compound  case  theory  remark  result
AsMe3 adsorbed on hydroxylated α-Al2O3(0001), with 15.3 bridging OH per nm²  coverage 0.73 per nm², intact  r²SCAN+rVV10  -  net Bader charge of the adsorbate 0.04 e; adsorbate-induced shift of the vacuum level -0.16 eV
Al_5/(2×2)-O/Ru(0001) (θ_O = 0.25 ML, O at hcp sites)  most stable three-dimensional or standing geometry  r²SCAN+rVV10  the slab's magnetism may be an artefact  shortest Al-Al internuclear distance in the cluster 2.55 Å; shortest distance to a surface O atom 1.81 Å; net Bader charge of the cluster 4.51 e; total Hirshfeld spin moment of the cluster 0.4 μB; adhesion energy of the cluster to the support, without cluster relaxation energy (positive = attractive) 12.26 eV
+2 charged peroxide defect (self-trapped holes) in amorphous indium gallium zinc oxide (In:Ga:Zn = 5:1:6)  on atoms within a few Å of an O site at the top of the valence band, originally bonded to Ga at 1.88 Å, Zn at 2.00 Å, In at 2.15 Å, Zn at 2.17 Å  DD-PBE0  a learned potential made the glass; not checked against measurements, and a related check on crystals missed; one site in one model; includes a lasting rearrangement of the glass  Ec − ε(+2/0) 1.65 eV; ε(+2/0) − Ev 1.26 eV
gas-phase reaction Nb(CH3)3Cl2 → Nb(CH3)3Cl + Cl  -  a collision-limit estimate on ωB97M(2)//PBE0-D3(BJ) with Lindemann falloff  not checked against measurements  log10 of an upper bound on the rate constant in s⁻¹ at 300 °C, in 100 Pa of N2 -15.9
clean (100) facet of MgO  etch step *OH + *OH → *O + H2O(g) (H2O forming from OH and a neighbouring OH; once the site has reacted with 2 HBr), lateral cell size: 1.41 nm²  HSE06-D3(BJ)//r²SCAN+rVV10  not checked against measurements; a higher saddle may lie on the way; the initial surface may have a lower form; the saddle covers only a later part of the step; the saddle covers only part of the step  transition-state energy relative to the adsorbed products 0.85 eV
*IrCl2 → *IrCl + *Cl on the Al/Ir-terminated IrAl(110) facet  -  rev-vdW-DF2  this method puts whole depositions too far uphill  reaction energy with each species adsorbed separately 0.02 eV
gas-phase dissociative ionization e⁻ + HfEt(NMe2)3 → HfEt(NMe2)2⁺ (rearranged) + NMe2 + 2 e⁻  -  PBE0-D3(BJ)//ωB97X-D3(BJ)  not checked against measurements  reaction threshold energy from thermochemistry at 0 K 9.34 eV
β-phase Si3N4 (0001) surface with areal densities of 6.0 NH2/nm² and 6.0 NH/nm²  band of the rock of CH3 bonded to Si (the highest in wavenumber of 3 such; 2 modes per cell) at the reacting site after the step N-H* + SiMe2(NMe2)2 → N-SiMe2(NMe2)* + HNMe2, slab model with a cell area of 1.5 nm²  r²SCAN+rVV10  such values missed their lab check in r2SCAN+rVV10; the product may have lower forms  lowest harmonic frequency in the band 842 1/cm; ν̃_harm of the band's highest-wavenumber component 856 1/cm
TiN(100) (clean surface)  reaction Mo(PhEt)2 → C16H19Mo* + H* (by C-H scission, on the surface's metal atoms; Mo(PhEt)2 = bis(ethylbenzene)molybdenum) at a full inhibitor layer of bis(dimethylamino)dimethylsilane (bound by SiMe2(NMe2)2 → SiC4H12N* + C2H6N*; 1.1 per nm²), at a gas pressure of 10 Pa, in a 1.78 nm² simulation cell  transition-state theory on optB88-vdW//r²SCAN+rVV10  not checked against measurements; with estimated vibrations  Arrhenius Ea of the reaction from the adsorbed state at 250 °C 1.79 eV; log k (base 10, k in s⁻¹) for the surface reaction from the adsorbed state at 250 °C -4.4; log10(k_−1/s⁻¹) for the reverse step at 250 °C 11.4
clean Si(001)-2×1  band of the twist of SiH2 bonded to C and Ge (mixed with the rock of CH3 bonded to Si; one mode per cell) at the reacting site after the step SiH3CH3(g) → SiH2CH3* + H* (at neighbouring atoms of two dimers in one row (bare Ge and bare Ge)), 2.4 nm² cell  GGA-PBEsol  the product may have lower forms  harmonic normal-mode frequency 573 1/cm
2H-aluminum nitride  lanthanum-for-aluminum substitution, neutral defects at 1e20 cm⁻³  HSE06 (partly with r²SCAN force constants) + T-matrix and Boltzmann transport  the same calculation in r2SCAN missed its lab check; from a small supercell, whose images affect the defect strongly  ⟨τph-def⁻¹⟩ at 2 THz (mass difference only) 3.1 ns⁻¹; ⟨τph-def⁻¹⟩ at 3 THz (mass difference only) 34 ns⁻¹; ⟨τph-def⁻¹⟩ at 4 THz (mass difference only) 330 ns⁻¹; ⟨τph-def⁻¹⟩ at 6 THz (mass difference only) 110 ns⁻¹; ⟨τph-def⁻¹⟩ at 8 THz (mass difference only) 59 ns⁻¹; ⟨τph-def⁻¹⟩ at 12 THz (mass difference only) 72 ns⁻¹
wurtzite AlN with Ga on 50% of the cation sites  stress-free, one quasi-random Al24Ga24N48 cell, uniform polarization reversal through the layered hexagonal structure  DFT-LDA  the same calculation in r2SCAN+rVV10 missed its lab check; real films switch at far lower fields  ideal coercive field from the steepest point of the switching energy profile, forward 40.4 MV/cm; Ec,int from the path's maximum slope, backward direction 40.4 MV/cm